Computed values

When an isolated sheet of InS (2L, θ = 180°, S-over-hollow registry) is calculated with HSE06, the calculated band gap is 2.18 eV.